Calculated properties

We ran EAM (force field) on Ta2Al(101) (space group I4/mcm, tetragonal) (5.9 Å film) and found that its surface energy is 1.55 J m-2. We ran EAM (force field) on Pd2Au2Ag3 (space group C2/m, monoclinic) and found that its frequency of the lowest Γ-point optical mode (negative values denote imaginary frequencies) is 71.31 cm^-1. When a neutral Sr monovacancy in BaSrSiO4 (space group P21/m, monoclinic) (28-atom cell, from the pure elements) is calculated with MACE-MPA-0 (machine-learned potential), the formation energy E_f is 7.56 eV. We ran r2SCAN+rVV10 on Sr2Mn2SnO8 (space group C2/m) (remark: doubtful: it includes the strain energy of another functional's geometry) and found that its formation energy is -2.46 eV/atom. When Bi at the S position (next to 2 Co, 1 Cr and 1 Mg) in MgCoCrS4 (space group Imma, orthorhombic) (1 in 16) is calculated with PBEsol+DMFT, the largest paramagnetic-state d-shell local moment at long times is 3.421 μ_B and the largest equal-time local magnetic moment of any d shell is 3.611 μ_B. We ran r2SCAN+D3(BJ) on neutral O in an interstitial position in ordered HfS0.2Se1.8 (space group P3m1, trigonal) (45-atom cell) and found that its maximum atomic displacement in the host lattice is 2.586 Å. When Ag2ClF2(001) (space group Fddd, orthorhombic) (7.1 Å film) is calculated with DFT (PBEsol), the surface energy is 0.16 J m-2. When the (110) surface of Mg2La3In (space group P4/mmm) (5.5 Å film) is calculated with DFT (PBEsol), the density of states within about 0.2 eV of the Fermi energy is 1.110 states/eV per atom. When a 2D sheet of CaSb2F12 is calculated with SOGGA, the electron affinity (EA) is 5.53 eV. When a neutral Sb vacancy in Mg2Pt5Sb (space group Pbam) (32-atom cell) is calculated with r2SCAN meta-GGA, the average outward relaxation of the first-neighbor shell around the defect is -0.080 Å and the maximum atomic displacement in the host lattice is 0.211 Å. When a neutral S monovacancy (site 1 of 3) in BeLa3CrS7 (space group P63, hexagonal) (24-atom cell) is calculated with DFT (PBEsol) (remark: not the ground state; doubtful: the moment doesn't fit the electron count, so bands are partly filled on this k-mesh), the theoretical gap between the highest occupied and lowest unoccupied levels is 0.000 eV. When Cd4FeOSe4(100) (space group I-4, tetragonal) (18.1 Å film) is calculated with r2SCAN meta-GGA, the surface energy is 0.65 J m-2.